{"formula": "surface reaction CH3C(O)2CHC(CH2)O* + O* ⟶ CH3C(O)2CHC(CH)O* + OH* on the Ru(10-11) slab", "xc": "r2SCAN+rVV10//rev-vdW-DF2", "remark": "not checked against measurements", "reaction energy for separately adsorbed reactants and products [eV]": 0.62}